Calculated properties

Fm-3m TiN(100) on Pnma SrHfO3(010); r2SCAN+rVV10 (remark: this method failed a lab check: work of separation); ideal work of separation (W_sep): 2.41 J/m^2
cubic spinel zinc silicate; r2SCAN; theoretical density: 5.48 g cm⁻³; decomposition energy (negative if stable): 100 meV atom⁻¹; cohesive energy: 4.87 eV per atom; vs experiment: Zn2SiO4 (willemite, R-3): density 3.9 g/cm³
InGaSb₂(112) (P4̄m2) [zincblende (110)] with a KCl(110) (Fm3̄m) overlayer, fit 3; r2SCAN+rVV10; ideal work of separation (W_sep): 0.462 J/m^2; shortest interfacial contact distance: 2.61 angstrom; interface dipole potential step ΔV: -1.69 eV
Ca₂SnN (space group Cmcm); r2SCAN+rVV10; work of adhesion Wad on MgO(001) (r2SCAN+rVV10): 0.32 J/m^2; adhesion-to-cohesion ratio for contact with MgO(001) at the r²SCAN-rVV10 level: 0.15
NiCl₂(0001) (R3̄m) with a MgF₂(100) (P4₂/mnm) overlayer; r2SCAN+rVV10; ideal work of separation (W_sep): 0.186 J/m^2; shortest interfacial contact distance: 3.07 angstrom; interface dipole potential step ΔV: 0.180 eV
rutile SnO2 (space group P42/mnm); r2SCAN; theoretical density: 6.90 g cm⁻³; decomposition energy (negative if stable): -514 meV atom⁻¹; cohesive energy: 4.85 eV per atom; vs experiment: density 7.02 g/cm³ (cassiterite, specific gravity), cohesive energy 4.76 eV per atom (heats of formation)
HfSiO₄(110) (I4₁/amd)/BaHfN₂(001) (P4/nmm); r2SCAN+rVV10 with HSE06 band edges; valence-band offset (film minus the substrate): -6.09 eV; conduction-band offset (film minus the substrate): -0.940 eV
β-Al₀.₂₅In₀.₂₅Ga₁.₅O₃/β-(Al₀.₁₂₅Ga₀.₈₇₅)₂O₃ interface, (2̄01) orientation, at the in-plane lattice constant of β-Al₀.₅Ga₁.₅O₃; a dielectric-dependent hybrid + spin-orbit coupling; conduction-band offset (second layer minus the first layer): 0.129 eV; calculated Eg(first layer): 5.12 eV; calculated Eg(second layer): 5.36 eV
In₆S₇(101) (P2₁/m) with a CdBr₂(0001) (P6₃mc) [4H polytype] overlayer; r2SCAN+rVV10; ideal work of separation (W_sep): 0.189 J/m^2; shortest interfacial contact distance: 3.31 angstrom; interface dipole potential step ΔV: -0.297 eV
V(110) on Al-ended LiAlO2(101) (γ-LiAlO2 structure); r2SCAN+rVV10; interfacial distance: 1.55 angstrom
AlInP₂(112) (P4̄m2) [zincblende (110)] with a NaF(100) (Fm3̄m) overlayer; r2SCAN+rVV10; ideal work of separation (W_sep): 0.469 J/m^2; shortest interfacial contact distance: 1.78 angstrom; interface dipole potential step ΔV: -2.08 eV
P-3m1 MgBr2(0001) on C2/m NiPS3(001); r2SCAN+rVV10; ideal work of separation (W_sep): 0.203 J/m^2; shortest interfacial contact distance: 3.63 angstrom; interface dipole potential step ΔV: -0.0239 eV
TlInTe₂(100) (I4/mcm)/KInTe₂(100) (I4/mcm); r2SCAN+rVV10 with HSE06 band edges; valence-band offset (film minus the substrate): 0.594 eV; conduction-band offset (film minus the substrate): -0.103 eV
BaO₂(001) (I4/mmm) with a FeSi(100) (P2₁3) overlayer; r2SCAN+rVV10; ideal work of separation (W_sep): 2.86 J/m^2; shortest interfacial contact distance: 1.62 angstrom; interface dipole potential step ΔV: -0.105 eV
Fd-3m TiW(100) [bcc (100)] on Fm-3m NbN(100); r2SCAN+rVV10; ideal work of separation (W_sep): 5.29 J/m^2; shortest interfacial contact distance: 2.04 angstrom; contact potential difference Φ(film) − Φ(substrate): 0.712 eV
CuAlO₂(101̄0) (P6₃/mmc) with a PrOI(001) (P4/nmm) overlayer; r2SCAN+rVV10; ideal work of separation (W_sep): 0.268 J/m^2; shortest interfacial contact distance: 3.30 angstrom; interface dipole potential step ΔV: -0.182 eV